{"formula": "Sc3Cu2Ga4", "sg": "C2/m", "xc": "r2SCAN", "plasma frequency [eV]": 3.62, "Fermi velocity v_F (rms) [×10⁵ m/s]": 4.32, "ρ_0λ product [×10⁻¹⁶ Ω m²]": 17.5, "ħω_p,min [eV]": 3.12, "highest plasma frequency ω_p in any direction [eV]": 4.24, "ρ_0λ along the best axis [×10⁻¹⁶ Ω m²]": 13.1}
{"formula": "Ni6BP2", "sg": "P-62m", "xc": "r2SCAN", "plasma frequency [eV]": 3.80, "Fermi velocity v_F (rms) [×10⁵ m/s]": 5.04, "ρ_0λ product [×10⁻¹⁶ Ω m²]": 17.8, "ħω_p,min [eV]": 3.09, "highest plasma frequency ω_p in any direction [eV]": 4.11, "ρ_0λ along the best axis [×10⁻¹⁶ Ω m²]": 15.3}
{"formula": "La2NiAs", "sg": "Cmcm", "xc": "r2SCAN+rVV10", "plasma frequency [eV]": 2.56, "Fermi velocity v_F (rms) [×10⁵ m/s]": 3.40, "ρ_0λ product [×10⁻¹⁶ Ω m²]": 27.3, "ħω_p,min [eV]": 0.94, "highest plasma frequency ω_p in any direction [eV]": 3.48, "ρ_0λ along the best axis [×10⁻¹⁶ Ω m²]": 15.0}
{"formula": "NiAsP", "sg": "P21/c", "xc": "r2SCAN", "plasma frequency [eV]": 3.03, "Fermi velocity v_F (rms) [×10⁵ m/s]": 4.30, "ρ_0λ product [×10⁻¹⁶ Ω m²]": 25.9, "ħω_p,min [eV]": 2.81, "highest plasma frequency ω_p in any direction [eV]": 3.36, "ρ_0λ along the best axis [×10⁻¹⁶ Ω m²]": 23.6}